crystal & space group & system & functional & remark & result \\
\hline
NbNiB4 & Cmmm & - & PBEsol & - & mean density of states in a window of roughly ±0.4 eV centred on E$_{F}$ 0.387 states/eV per atom; Voigt–Reuss–Hill shear modulus 138.8 GPa; Young's modulus E in the Hill approximation 356.8 GPa; polycrystalline Poisson's ratio ν (Hill average) 0.285; longitudinal wave speed c$_{L}$ in a polycrystal 8.447 km s⁻¹; speed of sound (shear waves, polycrystal) 4.628 km s⁻¹ \\
As$_{6}$Ca$_{4}$NbTa & C2 & - & LDA & - & mean density of states in a window of roughly ±0.4 eV centred on E$_{F}$ 0.218 states/eV per atom \\
BC$_{3}$Fe$_{4}$Y$_{4}$ & I4mm & - & LDA & - & mean density of states in a window of roughly ±0.4 eV centred on E$_{F}$ 0.893 states/eV per atom \\
Se$_{4}$Te$_{4}$VW$_{3}$ & Pmm2 & - & r2SCAN & - & mean density of states in a window of roughly ±0.4 eV centred on E$_{F}$ 0.272 states/eV per atom \\
Al$_{3}$Fe$_{6}$SiV$_{2}$ & Cmmm & - & PBEsol & doubtful: the average over energy may be far from the value at the Fermi level itself, and can even change the other way & mean density of states in a window of roughly ±0.4 eV centred on E$_{F}$ 0.612 states/eV per atom \\
As$_{2}$CrTa & P$\bar{3}$m1 & - & HSE06 & - & mean density of states in a window of roughly ±0.4 eV centred on E$_{F}$ 0.364 states/eV per atom; highest Γ-point phonon frequency of the simulation cell 259.0 cm-1; largest single-site spin moment (m$_{max}$) 3.511 Bohr magnetons \\
ZrZn5 & P2/m & - & r2SCAN & - & mean density of states in a window of roughly ±0.4 eV centred on E$_{F}$ 0.363 states/eV per atom \\
AuGePdSiSr & C2 & - & GAM & - & mean density of states in a window of roughly ±0.4 eV centred on E$_{F}$ 0.448 states/eV per atom; mixing enthalpy with respect to I$\bar{4}$m2 SrPdAuSi$_{2}$ and I$\bar{4}$m2 SrPdAuGe$_{2}$ 4.798 meV per atom \\
Hf$_{3}$NbRu$_{2}$Zn$_{2}$ & I4mm & - & PBEsol & - & mean density of states in a window of roughly ±0.4 eV centred on E$_{F}$ 0.688 states/eV per atom; Voigt–Reuss–Hill shear modulus 55.19 GPa; Young's modulus E in the Hill approximation 149.2 GPa; highest Γ-point phonon frequency of the simulation cell 217.7 cm-1; mixing enthalpy with respect to P4/mmm Hf$_{2}$RuZn and P4/mmm Nb$_{2}$RuZn 22.61 meV per atom; polycrystalline Poisson's ratio ν (Hill average) 0.351 \\
Mg3Hf5Zr & Cm & - & r2SCAN & - & mean density of states in a window of roughly ±0.4 eV centred on E$_{F}$ 0.605 states/eV per atom; Voigt–Reuss–Hill shear modulus 53.37 GPa; Young's modulus E in the Hill approximation 130.9 GPa; highest Γ-point phonon frequency of the simulation cell 247.7 cm-1; mixing enthalpy with respect to R$\bar{3}$m MgZr$_{2}$ and R$\bar{3}$m MgHf$_{2}$ 1.380 meV per atom; polycrystalline Poisson's ratio ν (Hill average) 0.226 \\
Ta4Ni5Ir3 & C2/m & - & LDA & - & mean density of states in a window of roughly ±0.4 eV centred on E$_{F}$ 0.815 states/eV per atom \\
Ba$_{3}$CaFeO$_{9}$Ru & P3m1 & - & PBEsol+SOC & - & mean density of states in a window of roughly ±0.4 eV centred on E$_{F}$ 0.390 states/eV per atom; largest single-site spin moment (m$_{max}$) 2.103 Bohr magnetons; largest orbital moment magnitude on any atom 0.064 Bohr magnetons \\
NiPd$_{2}$PtV$_{8}$ & C2/m & - & PBEsol & - & mean density of states in a window of roughly ±0.4 eV centred on E$_{F}$ 1.032 states/eV per atom; Voigt–Reuss–Hill shear modulus 59.57 GPa; Young's modulus E in the Hill approximation 164.0 GPa; highest Γ-point phonon frequency of the simulation cell 310.9 cm-1; mixing enthalpy with respect to Cmmm V$_{4}$NiPd and Cmmm V$_{4}$PdPt 5.473 meV per atom; polycrystalline Poisson's ratio ν (Hill average) 0.376 \\
VCrTi2Ta2C6 & C2 & - & r2SCAN & doubtful & mean density of states in a window of roughly ±0.4 eV centred on E$_{F}$ 0.311 states/eV per atom; spin polarization around the Fermi energy -12.32 %; highest Γ-point phonon frequency of the simulation cell 786.6 cm-1; largest single-site spin moment (m$_{max}$) 2.153 Bohr magnetons \\
9R-BaRuO3 & R-3m & -1.6% uniaxial strain along [0001] & r2SCAN & - & mean density of states in a window of roughly ±0.4 eV centred on E$_{F}$ 0.598 states/eV per atom; strain energy 2.472 meV per atom; uniaxial tensile stress (negative in compression) -3.599 GPa \\
Y3Bi5O4 & C2 & on the lattice of Y3Sc5O4 & PBEsol & - & mean density of states in a window of roughly ±0.4 eV centred on E$_{F}$ 0.248 states/eV per atom \\
Zn2PdPt3Si4 & C2 & - & PBEsol & - & mean density of states in a window of roughly ±0.4 eV centred on E$_{F}$ 0.287 states/eV per atom; Voigt–Reuss–Hill shear modulus 58.18 GPa; Young's modulus E in the Hill approximation 154.9 GPa; highest Γ-point phonon frequency of the simulation cell 434.0 cm-1; mixing enthalpy with respect to C2/m ZnPt$_{2}$Si$_{2}$ and C2/m ZnPd$_{2}$Si$_{2}$ -3.569 meV per atom; polycrystalline Poisson's ratio ν (Hill average) 0.331 \\
FeNb$_{11}$ & Immm & - & r2SCAN & - & mean density of states in a window of roughly ±0.4 eV centred on E$_{F}$ 1.099 states/eV per atom \\
Au$_{4}$Ga$_{4}$LaSc$_{2}$Y & C2/m & - & r2SCAN & - & mean density of states in a window of roughly ±0.4 eV centred on E$_{F}$ 0.433 states/eV per atom; highest Γ-point phonon frequency of the simulation cell 242.3 cm-1; mixing enthalpy with respect to P$\bar{3}$m1 YScAu$_{2}$Ga$_{2}$ and P$\bar{3}$m1 LaScAu$_{2}$Ga$_{2}$ 9.944 meV per atom \\
NbRu2Fe & I4/mmm & - & LDA & doubtful: the average over energy may be far from the value at the Fermi level itself, and can even change the other way & mean density of states in a window of roughly ±0.4 eV centred on E$_{F}$ 0.972 states/eV per atom \\
MoNi$_{2}$Si$_{3}$ & R3m & - & MS-B86bl & - & mean density of states in a window of roughly ±0.4 eV centred on E$_{F}$ 0.455 states/eV per atom \\
HfTa4NbC6 & P3m1 & - & rMS-RPBEl & - & mean density of states in a window of roughly ±0.4 eV centred on E$_{F}$ 0.294 states/eV per atom \\
CoFe$_{2}$NiP$_{4}$Pd$_{4}$ & I$\bar{4}$2m & under +4.5% shear between [100] and [001] & LAK & - & mean density of states in a window of roughly ±0.4 eV centred on E$_{F}$ 0.355 states/eV per atom \\
Ni$_{5}$V & Cmmm & - & optB86b-vdW & - & mean density of states in a window of roughly ±0.4 eV centred on E$_{F}$ 1.131 states/eV per atom \\